When the (100) surface of PtPdGeSi in Pmn21 (5.4 Å film) is calculated with r²SCAN, the surface energy is 1.37 J/m2.
When Ba2MoWO8 in I-4 is calculated with SCAN, the volume is 16.7 Å³/atom.
We ran GGA-PBEsol on a neutral Mo vacancy (next to 4 Mo and 4 W) in WMo in C2/m (24-atom cell, Mo-rich) and found that its formation energy is 3.36 eV.
When KMgAs (100) in P4/nmm (6.9 Å thick film) is calculated with GGA-PBE, the calculated band gap is 0.54 eV.